Calculated properties

HSE06+D3 predicts that a sheet of In2Sb4Te9 (Cm) (2 layers) has a cleaving energy of 0.25 J m-2.
BEEF-vdW predicts that the (100) face of Ti2Co2Pd (P4/mbm) (6.7 Å film) has a work function φ of 4.08 eV.